Calculated properties

r²SCAN+rVV10 run on non-crystalline Nb2O5, one H2O molecule, at the migration bottleneck of one glass model, centred 1.93 Å from the nearest atom before gas insertion, tightest contact 1.69 Å from guest H to host O (remark: a learned potential made the glass; for the intact gas, which may also react with the glass) finished: distance covered in the barrier-crossing hop = 0.7 Å, maximum displacement of any glass atom between the initial and final states of the hop = 0.2 Å, hopping barrier for that one jump from its shallower minimum, using coarser settings = 0.04 eV, saddle-point energy of that single hop relative to its lower-energy endpoint (lower-precision settings) = 0.05 eV
HISS run on monoclinic HfO2 (P21/c), N-N pair (N_O–N_O), O sites with 3 Hf ligands, mean bond length 2.08 Å, and 3 Hf ligands, mean bond length 2.08 Å, net spin moment 1 μB when the charge is +3 and 2 μB when it is +2, metastable geometry at charge +3 (remark: it has rearranged away from the named sites; the spin is unsure; the host also self-traps holes; such values missed their lab check) finished: PL FWHM (0 K, hole capture, initial charge +2) = 0.58 eV
G0W0@ωB97X-D3(BJ)//ωB97X-D3(BJ) run on gaseous NiH(iPr-amd), name: (N,N'-diisopropylacetamidinato)hydridonickel (remark: not checked against measurements) finished: negative of the energy of occupied level 31 relative to vacuum, counted from the highest, degenerate levels grouped = 13.9 eV, negative of the energy of occupied level 32 relative to vacuum, counted from the highest, degenerate levels grouped = 14.3 eV, negative of the energy of occupied level 33 relative to vacuum, counted from the highest, degenerate levels grouped = 14.4 eV, negative of the energy of occupied level 34 relative to vacuum, counted from the highest, degenerate levels grouped = 14.6 eV, negative of the energy of occupied level 35 relative to vacuum, counted from the highest, degenerate levels grouped = 14.7 eV, negative of the energy of occupied level 36 relative to vacuum, counted from the highest, degenerate levels grouped = 15.1 eV
r²SCAN run on wurtzite GaN (P63mc), Zn-F pair (Zn_Ga–F_N), in the q = -1 charge state finished: Bader atomic charge at a single N site (distance to defect centre: 2.9 Å) = -1.61 e, Bader atomic charge at a single N site (distance to defect centre: 3.0 Å) = -1.59 e, Bader atomic charge at a single Ga site (distance to defect centre: 3.1 Å) = 1.63 e, Bader atomic charge at a single Ga site (distance to defect centre: 3.3 Å) = 1.61 e, Bader atomic charge at a single N site (distance to defect centre: 3.6 Å) = -1.62 e, Bader atomic charge at a single Ga site (distance to defect centre: 3.6 Å) = 1.61 e
r²SCAN+rVV10 run on α-cristobalite SiO2(101) with 4.9 single silanols per nm², band of the rock of CH3 bonded to C (mixed with the skeletal bend at O bonded to two Al and C; skeletal bend at Al bonded to C and three O; the 5th highest in wavenumber of 5 such; 3 modes per cell) at the reacting site after the step O-SiMe3* + [AlMe2(OiPr)]2 → O-Al2Me3(OiPr)2* + SiMe4 (earlier: SiMe3(NMe2) binds at O-H and loses NMe2 as HNMe2), 1.6 nm² cell (remark: such values missed their lab check in r2SCAN+rVV10; the product may have lower forms; less sure, as it couples to atoms that were held) finished: lower end of the band's harmonic frequency range = 423 cm-1, ν̃_harm of the band's highest-wavenumber component = 453 cm-1, band position in the harmonic approximation with the electric vector perpendicular to the surface = 425 cm-1, harmonic vibrational wavenumber for polarisation in the surface plane = 443 cm-1
rev-vdW-DF2 run on the reaction SiFN(CH3)2* → N(CH3)2* + SiF* on Ni/Si-terminated NiSi(010) (axes b < a < c) (remark: this method missed its lab check) finished: intrinsic activation energy of the surface step, from the adsorbed reactant = 0.30 eV
r²SCAN run on zinc-blende AlAs (F-43m), Al on As's site, net spin 1 μB at charge -1 and 0 μB at charge -2 (remark: such values missed their lab check) finished: PL FWHM (0 K, hole capture, initial charge -2) = 0.17 eV
r²SCAN on HSE06 geometries run on zircon-type HfSiO4, Y-Si pair (Y_Hf–Si_Hf), q = 0, S = 1/2, approximate Cs symmetry (remark: a lower, rearranged state exists) finished: total hafnium spin population = 0.00 electrons, total oxygen spin population = 1.02 electrons, total silicon spin population = -0.01 electrons, total yttrium spin population = -0.01 electrons
harmonic transition-state theory on optB88-vdW//rev-vdW-DF2 run on the reaction AlH2(N(CH3)3)* → AlH2* + N(CH3)3* on Al-terminated Ni2Al3(10-11) (remark: the same calculation in rev-vdW-DF2 missed its lab check on barriers; only an estimate, as no saddle converged) finished: log10(k_f/s⁻¹) at 200 °C = 7.5, log10(k_f/s⁻¹) at 300 °C = 8.7, log10(k_f/s⁻¹) at 400 °C = 9.5, base-10 logarithm of the per-site reverse rate constant in s⁻¹ at 300 °C and unit coverages = 7.7
HSE06 (relaxed in HSE06) run on H at an interstitial site in amorphous In-Sn-Zn oxide (In:Sn:Zn = 3:1:2 at. ratio), 145-atom model no. 2, E_F = E_CBM, chemical potential from ½H2 (remark: a learned potential made the glass; not checked against measurements) finished: site-minimum formation energy, charge +1 = -1.31 eV, minimum E_form over sites (q = -1, non-hydride structures omitted at q = -1) = 0.93 eV
PBEsol on HSE06 geometries run on monoclinic Ga2O3, Si-Mg pair (Si_Ga–Mg_Ga), charge +1, spin 1/2, on the Ga site with 4 O at a mean 1.84 Å and the Ga site with 6 O at a mean 2.00 Å, about C1 symmetry, nucleus: Ga with 6 O at 1.94 to 2.09 Å, 2.09 Å from the atom with the most spin (remark: the isotropic part lacks core polarization) finished: gallium-69 contact hyperfine constant = -40.9 MHz, anisotropic part (A∥ − a_iso)/2 of the ⁶⁹Ga hyperfine interaction = -0.40 MHz
binary-encounter-Bethe (BEB) theory on G0W0 levels//ωB97X-D3(BJ) run on gaseous MoCl(CO)2, name: dicarbonylchloromolybdenum (remark: not checked against measurements; a ground state's spin is unsure) finished: peak total electron-impact ionisation cross-section = 15.1 Å², electron impact energy at maximum σ_ion = 77 eV
r²SCAN run on amorphous multicomponent oxide with In, Ga and Zn cations in a mole ratio of 2:1:2, O atom (bonded to 1 In, 1 Ga and 2 Zn; to 1 In and 2 Zn without the defect; 3.44 Å from the defect) at interstitial H (charge +1; as a hydroxyl; nearest metals Zn at 2.3 Å, Ga at 2.5 Å, Zn at 2.5 Å, In at 2.7 Å and Ga at 2.9 Å) (remark: such values missed their lab check; a learned potential made the glass) finished: C_Q (e²qQ/h) of ¹⁷O = 2.47 MHz, η (EFG) = 0.81
RPBE ΔSCF on r²SCAN+rVV10 geometries run on adsorbate-free Mo (110) facet, surface Mo atom (bonded to 10 Mo, and to O and N of the adsorbate; 0.1 Å above the adsorbate-free surface's top heavy atom) beside intact adsorbed Co(CO)3(NO), areal coverage of 0.89 per square nanometer (remark: its lab check passed, but had no case like this) finished: Mo 3d5/2 binding energy (referenced to the Fermi level, calibrated to one measured line) = 227.93 eV, Mo 3d5/2 core-level shift with respect to the substrate line = 0.03 eV
transition-state theory on r²SCAN+rVV10 run on chlorinated α-Al2O3(0001) (terminal Cl: 5.1 nm⁻², bridging OH: 5.1 nm⁻²), etch step *AlCl + HF(g) → *AlCl-F + H (on 1 O) (HF splitting its H-F bond), 1.37 nm² surface cell (remark: not checked against measurements; the saddle may be that of another motion) finished: log10 of the reaction rate per free site in s⁻¹ from the gas phase at 1 Torr and 250 °C = 4.4, log10 of the reaction rate per free site in s⁻¹ from the gas phase at 1 Torr and 600 °C = 3.6, common logarithm of the rate coefficient in s⁻¹ for crossing the barrier from the adsorbed state at 25 °C = 8.0, common logarithm of the rate coefficient in s⁻¹ for crossing the barrier from the adsorbed state at 250 °C = 9.9, common logarithm of the rate coefficient in s⁻¹ for crossing the barrier from the adsorbed state at 600 °C = 10.9
r²SCAN+rVV10 run on a shorted capacitor of tetragonal (P4mm) PbTiO3 (001) between Rh(001) electrodes, 16 cation planes thick, ending in TiO2 below and PbO above, fcc Rh strained to fit the film, abrupt single-domain model, polarized away from the top interface, planes counted from the interface that the polarization points away from (remark: not checked against measurements) finished: local density of states at the Fermi energy in cation plane 1 = 0.18 per eV per cation, local density of states at the Fermi energy in cation plane 2 = 0.052 per eV per cation, local density of states at the Fermi energy in cation plane 3 = 0.011 per eV per cation, local density of states at the Fermi energy in cation plane 4 = 0.0028 per eV per cation, local density of states at the Fermi energy in cation plane 5 = 0.00078 per eV per cation, local density of states at the Fermi energy in cation plane 6 = 0.00021 per eV per cation
HSE06-D3(BJ)//r²SCAN+rVV10 run on OH-terminated amorphous InGaZnO4 (6.9 OH nm⁻²), reaction O-SiH(NMe2)2* + H2O → O-SiH(NMe2)(OH)* + HNMe2 (co-reactant's ligand exchange; following O-H* + SiH(NMe2)3 → O-SiH(NMe2)2* + HNMe2; the grafted Si is bonded to one O of the surface), 1.16 nm² supercell (remark: one patch of a glass that a learned potential made) finished: calculated thin-slab band gap including surface states before the reaction = 2.96 eV, vacuum-referenced highest occupied level of the unreacted slab = -6.37 eV, E_LUMO − E_vac of the slab before reaction = -3.40 eV, calculated gap between the highest occupied and lowest unoccupied levels of the reacted thin slab (surface states included, any gaseous product removed) = 2.91 eV, highest occupied level of the slab relative to the vacuum level after the reaction and removal of any gaseous product = -6.37 eV, vacuum-aligned lowest empty level of the slab after reaction and purge of any gaseous product = -3.46 eV
rev-vdW-DF2 run on CH3CH2I* → CH2CH2I* + H* step on ruthenium(0001) carrying 3.1 preadsorbed N,N'-dimethylacetamidinate (Me-amd) ligands per nm², 1.59 nm² cell, Me-amd: N,N'-dimethylacetamidinate (remark: this method missed its lab check on clean surfaces' barriers; only an estimate, as no saddle converged; a reactant or product has no intact minimum; the clean surface's cell may differ in width; the clean surface's value is doubtful; further bonds break past the saddle) finished: transition-state energy relative to that on the clean surface, both referenced to the gas phase = 1.47 eV
HSE06 run on 4H-SiC, Si-Si pair (Si_C–Si_C), 4H polytype, charge +1, spin 1/2, on the hexagonal site of C and the hexagonal site of C, about Cs symmetry, nucleus: Si with 4 C at 1.85 to 1.90 Å, 3.72 Å from the atom with the most spin, mean of 2 alike (remark: the isotropic part lacks core polarization) finished: isotropic hyperfine constant a(²⁹Si) = -5.05 MHz, silicon-29 dipolar hyperfine coupling constant (A∥ − A_iso)/2 = -1.01 MHz
ωB97M-V//ωB97X-D3(BJ) run on gas-phase dissociation ZrCl3(dmae)⁺ (rearranged) → ZrCl2(dmae) + Cl⁺, dmae: 2-dimethylaminoethoxo (remark: not checked against measurements) finished: dissociation energy at 0 K = 9.51 eV
HSE06-D3(BJ)//r²SCAN+rVV10 run on clean InP(110) surface, reaction In(CH3)3(g) → In(CH3)2* + CH3* (dissociative adsorption; In(CH3)2 goes to the P atom and CH3 to the In atom) at two top atoms that face each other across a trough (bare In and bare P), 1.47 nm² supercell (remark: r2SCAN+rVV10 missed its lab check on barriers; a barrierless path may exist; a higher saddle may lie on the way; a lower path may exist; the saddle covers only a later part of the step; the saddle may be that of another motion) finished: forward energy barrier from the beginning of the minimum-energy path = 0.16 eV, transition-state energy relative to the separated reactants = -1.46 eV
optB88-vdW//rev-vdW-DF2 run on decomposition of chemisorbed or physisorbed SiCl2F to surface-bound SiClF and Cl on Co/Si-terminated CoSi2(110) (remark: not checked against measurements) finished: reaction energy for separately adsorbed reactants and products = 0.06 eV
LAK ΔSCF on r²SCAN geometries run on amorphous In-Zn oxide (In:Zn = 1:2), defect-free, quenched sample 4 (remark: such values missed their lab check; a learned potential made the glass) finished: shift in mean XPS binding energy difference (O 1s − In 3d), referenced to crystalline In2O3 = -0.09 eV, shift in mean XPS binding energy difference (O 1s − Zn 2p), referenced to crystalline ZnO = -0.44 eV
HSE06 run on c-In2O3, substitutional Rh on the In site (Rh_In), charge +1, spin 1/2, on the In site with 6 O at a mean 2.18 Å, about Ci symmetry, nucleus: In with 6 O at 2.11 to 2.29 Å, 3.34 Å from the atom with the most spin, mean of 2 alike (remark: the isotropic part lacks core polarization) finished: smallest-magnitude principal value of the ¹¹⁵In hyperfine tensor = 67.9 MHz, principal ¹¹⁵In hyperfine coupling constant of intermediate magnitude = 70.3 MHz, largest-magnitude principal value of the ¹¹⁵In hyperfine tensor = 88.6 MHz